Simulation summary

* Ga2HfMg2Rh2Zr (space group P-4m2, no. 115): WC density of electronic states g(E) within roughly 0.4 eV on either side of the Fermi level 0.448 states/eV per atom
* Nb3Te4 (space group P63/m, no. 176), point defect Mo_Nb, 1 in 12: r²SCAN+D3(BJ) density of electronic states g(E) within roughly 0.4 eV on either side of the Fermi level 0.382 states/eV per atom
* Ca2MgCu4 (space group I4/mcm): DFT-PBEsol density of electronic states g(E) within roughly 0.4 eV on either side of the Fermi level 0.465 states/eV per atom
* body-centered cubic Nb: r²SCAN+SOC density of electronic states g(E) within roughly 0.4 eV on either side of the Fermi level 1.411 states/eV per atom
* RhPdIn2 (space group P4/mmm): LAK density of electronic states g(E) within roughly 0.4 eV on either side of the Fermi level 0.397 states/eV per atom
* AsB5N4 (space group Imm2, no. 44): DFT (LDA) density of electronic states g(E) within roughly 0.4 eV on either side of the Fermi level 0.020 states/eV per atom
* Ta2WN3 (space group P3): optB88-vdW density of electronic states g(E) within roughly 0.4 eV on either side of the Fermi level 0.394 states/eV per atom
* B4CrFe2Mg (space group Pmmm, no. 47), point defect N_B (3-fold site), 1 in 16: r²SCAN+rVV10 (remark: doubtful: the run may have ended in a false, metastable or unconverged electronic or spin state) density of electronic states g(E) within roughly 0.4 eV on either side of the Fermi level 0.419 states/eV per atom, spin polarization near the Fermi level -5.96 %, total spin magnetic moment of the cell 20.7 μ_B